DFT results

gaseous triphenylbismuth (BiPh3), Bi atom (bonded to 3 C), isolated molecule / r²SCAN+rVV10 / length of the Bi–C bond: 2.25 angstrom
amorphous HfO2 with 6.7 OH/nm², reaction aniline → aniline* (which only swaps a proton with the surface), 1.19 nm² supercell / r²SCAN+rVV10 (remark: one patch of a glass that a learned potential made; the saddle may be that of another motion) / dTS(H–O) of the bond formed in the reaction: 0.97 angstrom / dTS(N–Hf) of the bond formed in the reaction: 2.24 angstrom / N–H separation at the saddle point for the bond that breaks: 2.53 angstrom / lower bound on the magnitude of the imaginary vibrational frequency at the transition state: 397 cm⁻¹